{"formula": "near-interfacial Si DB (three back bonds to C) with added H in a stack of SiO2 on (11-20)-face 4H-SiC", "case": "0.8 Å into the 4H-SiC from interface 1", "xc": "HISS", "remark": "one site in one model; a lower structure may be missing; the same calculation in HSE06 missed its lab check", "Fermi level above the 4H-SiC VBM at which charge states +1 and 0 have equal formation energy [eV]": 0.04}